First-principles data

HfZrCl8 in P2; rev-vdW-DF2 (remark: doubtful); average electron effective mass: 4.92 m_e